Si_C near the SiO2/4H-SiC heterointerface, model 3 with both polar faces (3.0 Å into the 4H-SiC from interface 2, the C face, (000-1), of 4H-SiC against SiO2, at a site bonded to 4 Si, Fermi level at the VBM of 4H-SiC, against Si and graphite) was studied in HSE (remark: one site in one model; not checked against measurements), where its E_form(q = +2) equals 3.90 eV, its E_form(q = +1) equals 3.68 eV, its E_form(q = 0) equals 4.07 eV and its E_form(q = -1) equals 7.35 eV. A Cl atom (bonded to Si, and to Zr of the surface; accepting an H bond from O) of intact adsorbed Si2Cl6 on surface-hydroxylated m-ZrO2(-111) (4.5 OH_br/nm²) (adsorbate coverage of 0.75 per nm²) was studied in PBEsol ΔSCF on r²SCAN+rVV10 geometries (remark: its lab check passed, but had no case like this; partly dissociated, with a bond stretched by over 18%; a bond of the surface opens), where its binding energy Eb of the chlorine 2p3/2 level with respect to the vacuum level of the surface without adsorbates (calibrated to one measured line) equals 203.57 eV. Within r²SCAN, an O atom (bonded to 2 Ga; 4.00 Å from the defect) at an O vacancy (charge 0; the missing O was bonded to 4 Ga; nearest metals Ga at 1.9 Å, Ga at 1.9 Å, Ga at 2.4 Å, Ga at 2.8 Å and Ga at 3.1 Å) in amorphous In-Ga-O with In:Ga = 1:5 (remark: not checked against measurements; a learned potential made the glass; includes a lasting rearrangement of the glass; with the core hole its sign may differ) is found to have an O 1s binding energy shift in the initial-state approximation, relative to the O mean in the pristine film of -0.90 eV and a defect-induced initial-state shift in the O 1s binding energy of the same atom of 0.12 eV. An O atom (bonded to 3 In and 1 Ga at 2.05 to 2.24 Å) in amorphous In-Ga-O with In:Ga = 3:1 (defect-free, melt-quenched sample 5) was studied in r²SCAN (remark: such values missed their lab check; a learned potential made the glass), where its ¹⁷O quadrupolar coupling constant C_Q equals 1.50 MHz and its asymmetry parameter η of the electric field gradient tensor equals 0.68.